Computed values

We ran r²SCAN on Al$_{3}$Ga$_{3}$N$_{5}$P (space group Pmm2, #25) (-1.5% uniaxial strain along [010]) and found that its reflectance at 589 nm is 17.20 %, its refractive index at 589 nm is 2.413, its extinction coefficient at 589 nm is 0.091, its refractive index at 193 nm is 2.713 and its extinction coefficient at 193 nm is 1.758.